crystal, symmetry, theory, result
CaRuB4, Cmmm, r2SCAN, average QTAIM atomic volume of Ca 10.8 Å³; average QTAIM atomic volume of Ru 14.2 Å³; average QTAIM atomic volume of B 8.9 Å³
Ca6N3Br2F, P-3m1, r2SCAN, average QTAIM atomic volume of Ca 13.2 Å³; average QTAIM atomic volume of N 21.0 Å³; average QTAIM atomic volume of Br 32.2 Å³; average QTAIM atomic volume of F 16.7 Å³
ordered ZnTe0.5S0.5, P-4m2, r2SCAN, average QTAIM atomic volume of Zn 15.0 Å³; average QTAIM atomic volume of Te 37.5 Å³; average QTAIM atomic volume of S 27.9 Å³
AgMgPO4, I-4, r2SCAN, average QTAIM atomic volume of Ag 21.4 Å³; average QTAIM atomic volume of Mg 5.2 Å³; average QTAIM atomic volume of P 2.7 Å³; average QTAIM atomic volume of O 17.1 Å³
YPdIn, P-62m, r2SCAN, average QTAIM atomic volume of Y 16.0 Å³; average QTAIM atomic volume of Pd 25.4 Å³; average QTAIM atomic volume of In 23.9 Å³
SrAu2Si2, I4/mmm, r2SCAN, average QTAIM atomic volume of Sr 17.6 Å³; average QTAIM atomic volume of Au 23.4 Å³; average QTAIM atomic volume of Si 17.4 Å³
FePd3Pt2, P2_1/m, r2SCAN, average QTAIM atomic volume of Fe 10.2 Å³; average QTAIM atomic volume of Pd 14.8 Å³; average QTAIM atomic volume of Pt 16.8 Å³
SmMn4Al8, I4/mmm, r2SCAN, average QTAIM atomic volume of Sm 18.3 Å³; average QTAIM atomic volume of Mn 18.1 Å³; average QTAIM atomic volume of Al 14.2 Å³
CaMn2O4, Fddd, r²SCAN+U, average QTAIM atomic volume of Ca 11.4 Å³; average QTAIM atomic volume of Mn 8.7 Å³; average QTAIM atomic volume of O 13.5 Å³
C12H22O2, P21, r²SCAN+rVV10, average QTAIM atomic volume of C 8.7 Å³; average QTAIM atomic volume of H 6.5 Å³; average QTAIM atomic volume of O 15.3 Å³
HgCdRe2O8, C2/m, r²SCAN+rVV10, average QTAIM atomic volume of Hg 43.0 Å³; average QTAIM atomic volume of Cd 14.1 Å³; average QTAIM atomic volume of Re 11.9 Å³; average QTAIM atomic volume of O 17.2 Å³
TlZn4Sb3O12, R3, r2SCAN, average QTAIM atomic volume of Tl 24.8 Å³; average QTAIM atomic volume of Zn 10.1 Å³; average QTAIM atomic volume of Sb 9.2 Å³; average QTAIM atomic volume of O 13.4 Å³
CaPdAu5, I-4m2, r2SCAN, average QTAIM atomic volume of Ca 13.2 Å³; average QTAIM atomic volume of Pd 16.6 Å³; average QTAIM atomic volume of Au 20.7 Å³
HoRuGa3, Pm-3m, r2SCAN, average QTAIM atomic volume of Ho 15.4 Å³; average QTAIM atomic volume of Ru 19.7 Å³; average QTAIM atomic volume of Ga 16.9 Å³
LaRhCuSn2, P4/nmm, r2SCAN, average QTAIM atomic volume of La 23.1 Å³; average QTAIM atomic volume of Rh 23.0 Å³; average QTAIM atomic volume of Cu 17.2 Å³; average QTAIM atomic volume of Sn 22.8 Å³
Ba2InV3O11, P2_1/c, r2SCAN, average QTAIM atomic volume of Ba 23.4 Å³; average QTAIM atomic volume of In 12.6 Å³; average QTAIM atomic volume of V 7.5 Å³; average QTAIM atomic volume of O 15.5 Å³